Computed values

Task: estimate the r²SCAN result for Fe₆Si (R3̄m, No. 166).
Answer: principal EFG component Vzz at the Si site -0.02 ×10²¹ V/m²